DFT results

## B–H bond scission in adsorbed BH to give adatoms on fluorine-precovered Mo(110) (10.7 F atoms/nm²), 1.12 nm² cell
optB88-vdW//rev-vdW-DF2 results
remark: not checked against measurements; the layer rearranges into a higher form than its reference, and a lower one may exist; the layer has a lower arrangement that the search missed
reaction energy (each species adsorbed separately): 0.25 eV

## wurtzite Al0.75Sc0.25N co-doped with Ca on 4.17% of cation sites and O on 4.17% of anion sites, stress-free, one quasi-random Al34Sc12Ca2N46O2 cell
r2SCAN+rVV10 results
effective coordination number of Al: 4.0
mean bond length of Al: 1.900 Å
effective coordination number of Sc: 4.0
mean bond length of Sc: 2.080 Å
effective coordination number of Ca: 4.0
mean bond length of Ca: 2.242 Å

## pristine p(2×2)-reconstructed Si(100) with buckled dimers, surface Si atom (bonded to 3 Si, and to Ga of the adsorbate; 0.1 Å below the adsorbate-free surface's top heavy atom) beside reacted GaCl3 (split into Ga (on Si) and 3 × Cl (on Si)), coverage 0.85 per nm²
r2SCAN+rVV10 results
remark: other products may be lower
shortest bond length Si-Si: 2.36 Å
longest bond length Si-Si: 2.40 Å
bond length Si-Ga (to the adsorbate): 2.67 Å

## In-Ga-Zn oxide (amorphous, 1:2:1 metal atomic ratio), O atom (bonded to 2 Ga and 1 Zn; 2.41 Å from the defect) at an O vacancy holding two H (charge +2; as one H on metal and a hydroxyl; the missing O was bonded to 1 In, 2 Ga and 1 Zn; nearest metals Ga at 1.7 Å, Ga at 2.2 Å, In at 2.4 Å, Zn at 2.5 Å and Zn at 3.6 Å)
r2SCAN results
remark: not checked against measurements; a learned potential made the glass; without the cell's charged background, about 0.2 eV higher per unit of positive charge; with the core hole its sign may differ
initial-state O 1s binding-energy shift (relative to its element's mean in the defect-free film): -0.21 eV
initial-state O 1s binding-energy shift (relative to the same atom without the defect): 0.73 eV

## α-cristobalite SiO2(101) with 4.9 single silanols per nm², etch step (*O)2SiF2 + H2(g) → (*O)SiHF2 + *OH (H2 breaking the Si-O back bond; once the site has reacted with 1 HF), 1.63 nm² cell
transition-state theory on HSE06-D3(BJ)//r2SCAN+rVV10 with a ωB97M-V cluster correction results
remark: r2SCAN+rVV10 missed its lab check on barriers
log10 of the rate of crossing the barrier in s⁻¹ (from the gas at 1 Torr, per free site, 25 °C): -37.5
log10 of the rate of crossing the barrier in s⁻¹ (from the gas at 1 Torr, per free site, 250 °C): -20.1
log10 of the rate of crossing the barrier in s⁻¹ (from the gas at 1 Torr, per free site, 600 °C): -10.8

## amorphous In-Ga-Zn oxide (In:Ga:Zn = 2:2:1), In atom (bonded to 5 O and 1 H; to 5 O without the defect; 2.02 Å from the defect) at interstitial H (charge -1; as H on metal; nearest metals Ga at 1.8 Å, In at 2.0 Å, In at 2.7 Å, In at 3.0 Å and Ga at 3.0 Å)
LAK on r2SCAN geometries results
remark: such values missed their lab check, which had only other elements; a learned potential made the glass; usually not the lowest form at this charge
quadrupole coupling C_Q of ¹¹⁵In: 227 MHz

## hydroxylated wz-ZnO(10-10) (surface densities in nm⁻²: terminal OH 3.0, bridging OH 3.0, H2O 3.0), band of the rock of OH2 bonded to Zn (mixed with the wag of OH2 bonded to Zn; bend of OH bonded to three Zn; 4 modes per cell), 1.3 nm² cell
r2SCAN+rVV10 results
remark: such values missed their lab check in r2SCAN+rVV10
harmonic wavenumber of the band's lowest mode: 1014 cm-1
harmonic wavenumber of the band's highest mode: 1027 cm-1

## rhombohedral TiBaO3, hydrogen interstitial, with the pure elements as reservoirs
rev-vdW-DF2 with HSE06 band edges results
remark: a lower state may be missing; not checked against measurements
formation energy with Fermi level in mid gap: -0.12 eV
most stable charge with Fermi level in mid gap: 1 e

## MgCl2 surface with (10-14) orientation, reaction Mg* + 2 Cl* + H2O(g) → Mg vacancy + MgCl(OH)(g) + HCl(g) at a top Mg atom (originally bonded to 5 Cl), 1.56 nm² cell
rev-vdW-DF2//r2SCAN+rVV10 results
remark: r2SCAN+rVV10 missed its lab check on which materials etch
overall reaction energy per atom removed: 3.86 eV

## OH adlayer on the Al/Co-terminated CoAl(110) surface, 0.91 nm² cell
RPBE//rev-vdW-DF2 results
remark: not checked against measurements; the surface itself rearranges; lies above a mixture of thinner and denser layers in rev-vdW-DF2
mean formation energy per adsorbate (11.0 per nm², against H2O(g) and H2(g)): -0.33 eV

## gas-phase reaction Zr(NMe2)3(NEtMe) → Zr(NHMe)(NMe2)3 + C2H4
transition-state theory on ωB97M-V//PBE0-D3(BJ) results
remark: not checked against measurements
log10 of the high-pressure rate constant in s⁻¹ (200 °C): -17.3
log10 of the high-pressure rate constant in s⁻¹ (300 °C): -12.0
log10 of the high-pressure rate constant in s⁻¹ (400 °C): -8.2

## amorphous Si3N4 with 4.3 NH2 and 4.3 NH per nm², carrying the product of N-H* + Mo(NtBu)2(NMe2)2 → N-Mo(NtBu)2(NMe2)* + HNMe2, reaction Mo(NtBu)2(NMe2)* + H2 → MoH(NtBu)2* + HNMe2, 2.33 nm² cell, gas at 10 Pa
transition-state theory on ωB97M-V//r2SCAN+rVV10 results
remark: not checked against measurements; its edge-sharing tetrahedra may be unusually reactive; one patch of a glass that a learned potential made; the adsorbed and transition states count from slightly different forms of the surface; the reference surface relaxed to a lower form; the slab has a lower form
log10 of the net rate per site in s⁻¹, ignoring competing reactions (150 °C): -14.8
log10 of the net rate per site in s⁻¹, ignoring competing reactions (250 °C): -11.5
log10 of the net rate per site in s⁻¹, ignoring competing reactions (350 °C): -9.3
log10 of the net rate per site in s⁻¹, ignoring competing reactions (450 °C): -7.8

## gas-phase reaction TaF4Br → TaF3Br + F
CCSD(T)//PBE0-D3(BJ) results
bond dissociation enthalpy at 298 K: 572.2 kJ/mol

## GaN, nitrogen interstitial neighboring substitutional aluminum on the gallium site, charge 0, spin 1/2, about C1 symmetry, nucleus: Ga with 4 N at 1.89 to 1.94 Å, 2.78 Å from the atom with the most spin
HSE06 results
quadrupole coupling eQVzz/h of ⁶⁹Ga: 14.8 MHz
field-gradient asymmetry η: 0.84
net spin on the atom (in its Voronoi cell): 0.019 electrons
net s spin on the atom (in its PAW sphere): 0.005 electrons
net p spin on the atom (in its PAW sphere): 0.015 electrons
net d spin on the atom (in its PAW sphere): 0.007 electrons

## quartz-type GeO2, arsenic diffusing interstitially, path: the lowest for long-range travel along one line, charge +3
PBEsol results
remark: not checked against measurements
migration barrier: 0.79 eV

## gas-phase reaction CH3C(CH2)NH2 → CH3CCH + NH3
optB88-vdW//PBE0-D3(BJ) results
remark: not checked against measurements
reaction enthalpy at 298 K: 137.8 kJ/mol

## tetragonal Al2Cu [#140], freestanding 1.12 nm thick membrane with (101) surface orientation, made, 18 atomic layers, both faces Al-terminated and cut 0.34 Å above the next Cu layer, 300 K, current along [010]
r2SCAN results
remark: not checked against measurements; partly reconstructed from the ideal cut
ballistic conductance per width: 8.72 G₀/nm
ballistic conductance per cross-sectional area: 0.602 ×10¹⁵ S/m²
ratio to the bulk's ballistic conductance per area: 0.648
ratio to the bulk's conductivity (at the same constant relaxation time): 0.425

## non-crystalline InGaZnO4, Zn atom (bonded to 4 O; 3.83 Å from the defect) at an O vacancy holding one H (charge +1; as H on metal; the missing O was bonded to 1 In and 2 Zn; nearest metals Zn at 2.0 Å, In at 2.1 Å, Zn at 2.3 Å, Ga at 2.8 Å and Ga at 3.0 Å)
r2SCAN results
remark: such values missed their lab check; a learned potential made the glass
quadrupole coupling C_Q of ⁶⁷Zn: 23.1 MHz
field-gradient asymmetry η: 0.65

## W_2/ML-MoTe2 (ML = monolayer), lowest form found, unreacted with the surface
HSE06+D3(BJ)//r2SCAN+rVV10 results
remark: the same calculation in r2SCAN+rVV10 missed its lab check; rests on an intact structure that is metastable against reacting with the surface
binding energy per atom against free atoms (positive if bound): 3.01 eV

## AlCl3 on O-terminated TiN(111), with 1 ML O in the next-layer N sites and 1/3 of the O atoms capped by H, coverage 1.08 per nm², intact
r2SCAN+rVV10 results
remark: an idealized termination
deformation energy of the surface: 0.57 eV
deformation energy of the adsorbate: 1.12 eV
interaction energy of the deformed adsorbate and surface: -4.23 eV
nonlocal dispersion term of the adsorption energy: -0.41 eV
zero-point energy change on adsorption: 0.04 eV
highest harmonic wavenumber of the adsorbate: 673 cm-1

## monoclinic ZrO2 [P21/c], Cl migration by the vacancy mechanism, path: the lowest for long-range travel within one plane, on O's site, paired with a vacancy of O, charge +3
HSE06 results
remark: a rival form or path lies close; not checked against measurements
lowest principal value of the saddle's elastic dipole less the ground state's orientation average (positive if it expands the crystal): -14.1 eV
middle principal value of the saddle's elastic dipole less the ground state's orientation average (positive if it expands the crystal): -4.7 eV
highest principal value of the saddle's elastic dipole less the ground state's orientation average (positive if it expands the crystal): 13.2 eV

## unmodified ruthenium (0001), ordered monolayer of the thiol C11H22S (R-SH → RS* + ½ H2, R = undec-10-enyl)
r2SCAN+rVV10 on rev-vdW-DF2 geometries results
remark: not checked against measurements; a small difference, which magnifies errors
reaction energy per added molecule (on going from 3.97 to 4.54 per nm², negative if favourable): -3.1 eV
reaction energy per added molecule (on going from 4.54 to 5.29 per nm², negative if favourable): -2.4 eV

## wurtzite AlN doped with 4.17% Y on the cation sites, stress-free, one quasi-random Al46Y2N48 cell
r2SCAN+rVV10 results
density: 3.402 g/cm³
effective polar phonon frequency (perpendicular to c): 657 cm-1
effective polar phonon frequency (along c): 597 cm-1

## Hf/N-terminated HfN(100) with adsorbed CNH2
rev-vdW-DF2 results
remark: the program warned about an electronic state
net Bader charge on the adsorbate: -0.59 e
work function change on adsorption (one adsorbate per 1.03 nm²): -0.15 eV
highest harmonic wavenumber of the adsorbate: 3368 cm-1